First-principles data

r2SCAN predicts that the Al–Al solute pair (both atoms on Cu lattice sites) in Cu [Fm-3m] (3.58 Å pair in a 108-site cell, parent sites 3.57 Å apart, 4 host atoms common to both first shells) (remark: this method missed its lab check on indium's pairs in Cu and Ag; may not be converged with the k-mesh) has a pair binding energy (positive when binding is favorable) of 0.012 eV.
RPBE on r2SCAN+rVV10 geometries predicts that single Cu atom on freestanding pristine monolayer 1H-WS<sub>2</sub> (remark: the same calculation in r2SCAN+rVV10 missed its lab check) has a binding energy at the most stable site, relative to the free atom (positive = bound) of 0.54 eV and a relative energy of the permeation transition state (reference: isolated atom) of 4.50 eV.